Calculated properties

r2SCAN run on RbPd₂P₂ (space group C2/c) finished: computed band gap = 0.00 eV
r2SCAN+rVV10 run on RuWN₂ (space group P6₃/mmc), without spin polarization finished: computed band gap = 0.00 eV